DFT results

According to DFT-r2SCAN, the 99Ru Mössbauer spectrum of HfNbRu2 [Fm-3m] has a Ru IS vs. Ru metal of -0.04 mm/s and a Ru quadrupole coupling constant of 0.00 mm/s.

At the DFT-r2SCAN level, 99Ru Mössbauer spectroscopy of ScRuGa3 [Pm-3m, No. 221] shows a Ru IS vs. Ru metal of -0.39 mm/s, a Ru quadrupole coupling constant of 0.13 mm/s, a zz component of the Ru electric-field-gradient tensor in its principal axis system of 1.70 ×10²¹ V/m² and a (Vxx − Vyy)/Vzz at the Ru site of 0.00.

At the DFT-r2SCAN level, the 99Ru Mössbauer spectrum of BaRuSn4 [I4/mcm] shows a Ru IS vs. Ru metal of -0.63 mm/s, a Ru quadrupole coupling constant of 0.07 mm/s, a zz component of the Ru electric-field-gradient tensor in its principal axis system of 0.96 ×10²¹ V/m² and a (Vxx − Vyy)/Vzz at the Ru site of 0.00.

According to DFT-r2SCAN, 99Ru Mössbauer spectroscopy of BaRuN3 [Cmcm, No. 63] has a Ru IS vs. Ru metal of -0.15 mm/s, a Ru quadrupole coupling constant of 0.20 mm/s, a zz component of the Ru electric-field-gradient tensor in its principal axis system of 2.59 ×10²¹ V/m² and a (Vxx − Vyy)/Vzz at the Ru site of 0.70.

According to DFT-r2SCAN, 99Ru Mössbauer spectroscopy of Zr2Ta3Ru [P63/mmc, No. 194] has a Ru IS vs. Ru metal of 0.23 mm/s, a Ru quadrupole coupling constant of 0.38 mm/s, a zz component of the Ru electric-field-gradient tensor in its principal axis system of 4.94 ×10²¹ V/m² and a (Vxx − Vyy)/Vzz at the Ru site of 0.00.

At the r²SCAN+rVV10 level, 99Ru Mössbauer spectroscopy of Cs2RuCl6 [Fm-3m, No. 225] shows a Ru IS vs. Ru metal of -0.38 mm/s, a Ru quadrupole coupling constant of 1.65 mm/s, a zz component of the Ru electric-field-gradient tensor in its principal axis system of 21.2 ×10²¹ V/m² and a (Vxx − Vyy)/Vzz at the Ru site of 0.14.

At the DFT-r2SCAN level, 99Ru Mössbauer spectroscopy of CaMg2RuH8 [P-3m1, No. 164] shows a Ru IS vs. Ru metal of -0.08 mm/s, a Ru quadrupole coupling constant of 0.07 mm/s, a zz component of the Ru electric-field-gradient tensor in its principal axis system of 0.93 ×10²¹ V/m² and a (Vxx − Vyy)/Vzz at the Ru site of 0.00.

According to DFT-r2SCAN, 99Ru Mössbauer spectroscopy of Sc3RuSi3 [Pnma, No. 62] has a Ru IS vs. Ru metal of -0.24 mm/s, a Ru quadrupole coupling constant of -0.14 mm/s, a zz component of the Ru electric-field-gradient tensor in its principal axis system of -1.78 ×10²¹ V/m² and a (Vxx − Vyy)/Vzz at the Ru site of 0.37.

At the r²SCAN+rVV10 level, the 99Ru Mössbauer spectrum of Rb2RuBr4F2 [C2/m] shows a Ru IS vs. Ru metal of -0.35 mm/s, a Ru quadrupole coupling constant of 1.08 mm/s, a zz component of the Ru electric-field-gradient tensor in its principal axis system of 13.9 ×10²¹ V/m² and a (Vxx − Vyy)/Vzz at the Ru site of 0.00.

At the DFT-r2SCAN level, 99Ru Mössbauer spectroscopy of Li4HfRuO6 [C2, No. 5] shows a Ru IS vs. Ru metal of -0.30 mm/s, a Ru quadrupole coupling constant of 1.61 mm/s, a zz component of the Ru electric-field-gradient tensor in its principal axis system of 20.8 ×10²¹ V/m² and a (Vxx − Vyy)/Vzz at the Ru site of 0.16.

At the DFT-r2SCAN level, the 99Ru Mössbauer spectrum of YNbRu2 [P4/mmm] shows a Ru IS vs. Ru metal of -0.04 mm/s, a Ru quadrupole coupling constant of 0.15 mm/s, a zz component of the Ru electric-field-gradient tensor in its principal axis system of 1.97 ×10²¹ V/m² and a (Vxx − Vyy)/Vzz at the Ru site of 0.00.

At the DFT-r2SCAN level, the 99Ru Mössbauer spectrum of Sc2RuGa8 [P4/mmm] shows a Ru IS vs. Ru metal of -0.35 mm/s and a Ru quadrupole coupling constant of -0.04 mm/s.

According to DFT-r2SCAN, the 99Ru Mössbauer spectrum of MoRuP2 [P63/mmc] has a Ru IS vs. Ru metal of -0.52 mm/s, a Ru quadrupole coupling constant of 0.11 mm/s, a zz component of the Ru electric-field-gradient tensor in its principal axis system of 1.45 ×10²¹ V/m² and a (Vxx − Vyy)/Vzz at the Ru site of 0.00.

According to DFT-r2SCAN, the 99Ru Mössbauer spectrum of TmRuSi [Pnma] has a Ru IS vs. Ru metal of -0.21 mm/s, a Ru quadrupole coupling constant of 0.46 mm/s, a zz component of the Ru electric-field-gradient tensor in its principal axis system of 5.90 ×10²¹ V/m² and a (Vxx − Vyy)/Vzz at the Ru site of 0.28.

According to DFT-r2SCAN, 99Ru Mössbauer spectroscopy of Ru2CrSb [Fm-3m, No. 225] has a Ru IS vs. Ru metal of -0.60 mm/s, a Ru quadrupole coupling constant of 0.11 mm/s, a zz component of the Ru electric-field-gradient tensor in its principal axis system of 1.40 ×10²¹ V/m² and a (Vxx − Vyy)/Vzz at the Ru site of 0.00.

According to r²SCAN+rVV10, 99Ru Mössbauer spectroscopy of TlAg2RuBr8 [P2/m, No. 10] has a Ru IS vs. Ru metal of -0.68 mm/s, a Ru quadrupole coupling constant of -0.34 mm/s, a zz component of the Ru electric-field-gradient tensor in its principal axis system of -4.38 ×10²¹ V/m² and a (Vxx − Vyy)/Vzz at the Ru site of 0.05.

At the DFT-r2SCAN level, the 99Ru Mössbauer spectrum of Cs2RuF6 [I4/mmm] shows a Ru IS vs. Ru metal of -0.31 mm/s, a Ru quadrupole coupling constant of 1.77 mm/s, a zz component of the Ru electric-field-gradient tensor in its principal axis system of 22.8 ×10²¹ V/m² and a (Vxx − Vyy)/Vzz at the Ru site of 0.15.

At the DFT-r2SCAN level, 99Ru Mössbauer spectroscopy of BaRuRhGe2 [I-4m2, No. 119] shows a Ru IS vs. Ru metal of -0.50 mm/s, a Ru quadrupole coupling constant of 0.21 mm/s, a zz component of the Ru electric-field-gradient tensor in its principal axis system of 2.73 ×10²¹ V/m² and a (Vxx − Vyy)/Vzz at the Ru site of 0.00.

According to DFT-r2SCAN, 99Ru Mössbauer spectroscopy of Sc2RuCu [P4/mmm, No. 123] has a Ru IS vs. Ru metal of -0.02 mm/s, a Ru quadrupole coupling constant of 0.48 mm/s, a zz component of the Ru electric-field-gradient tensor in its principal axis system of 6.15 ×10²¹ V/m² and a (Vxx − Vyy)/Vzz at the Ru site of 0.00.

According to DFT-r2SCAN, 99Ru Mössbauer spectroscopy of Sc4Ru2RhIn [R-3m, No. 166] has a Ru IS vs. Ru metal of -0.08 mm/s, a Ru quadrupole coupling constant of -0.22 mm/s, a zz component of the Ru electric-field-gradient tensor in its principal axis system of -2.82 ×10²¹ V/m² and a (Vxx − Vyy)/Vzz at the Ru site of 0.00.

According to DFT-r2SCAN, 99Ru Mössbauer spectroscopy of Sc3RuAl2 [P4/mmm, No. 123] has a Ru IS vs. Ru metal of -0.08 mm/s, a Ru quadrupole coupling constant of 0.14 mm/s, a zz component of the Ru electric-field-gradient tensor in its principal axis system of 1.80 ×10²¹ V/m² and a (Vxx − Vyy)/Vzz at the Ru site of 0.00.

According to DFT-r2SCAN, 99Ru Mössbauer spectroscopy of YCo2RuGa4 [R-3m, No. 166] has a Ru IS vs. Ru metal of -0.51 mm/s, a Ru quadrupole coupling constant of -0.25 mm/s, a zz component of the Ru electric-field-gradient tensor in its principal axis system of -3.27 ×10²¹ V/m² and a (Vxx − Vyy)/Vzz at the Ru site of 0.18.

At the DFT-r2SCAN level, 99Ru Mössbauer spectroscopy of Sr3La3Zn2RuO12 [Cm, No. 8] shows a Ru IS vs. Ru metal of 0.07 mm/s, a Ru quadrupole coupling constant of 0.54 mm/s, a zz component of the Ru electric-field-gradient tensor in its principal axis system of 7.01 ×10²¹ V/m² and a (Vxx − Vyy)/Vzz at the Ru site of 0.04.

At the DFT-r2SCAN level, the 99Ru Mössbauer spectrum of Y3Ru2Sn7 [Cmmm] shows a Ru IS vs. Ru metal of -0.50 mm/s, a Ru quadrupole coupling constant of -0.17 mm/s, a zz component of the Ru electric-field-gradient tensor in its principal axis system of -2.15 ×10²¹ V/m² and a (Vxx − Vyy)/Vzz at the Ru site of 0.03.